Simulation summary

Compound & Case & Method & Shortest Pt-Pt distance in the cluster [angstrom] & Nearest-neighbour distance to surface N [angstrom] & Overall charge state of the cluster from Bader charge analysis [e] & net Hirshfeld spin moment of the cluster [μ_B] & Metal–support adhesion energy of the whole cluster, with the free cluster held in its adsorbed shape (positive if bound) [eV] \\
\hline
a 3-atom Pt cluster on monolayer h-BN & lowest flat-lying form & r2SCAN+rVV10 & 2.42 & 2.03 & -0.23 & 1.9 & 1.50 \\